First-principles data

compound; system; method; remark; principal ¹⁷⁷Hf hyperfine value (smallest in size) [MHz]; principal ¹⁷⁷Hf hyperfine value (middle in size) [MHz]; principal ¹⁷⁷Hf hyperfine value (largest in size) [MHz]
m-HfO2; Nb replacing Hf adjacent to Sc replacing Hf, charge -1, spin 1/2, about C1 symmetry, nucleus: Hf with 7 O at 2.05 to 2.26 Å, 3.29 Å from the atom with the most spin; HSE06; "hardly checked against measurements for such a metal; the isotropic part lacks core polarization"; 7.52; 7.87; 8.59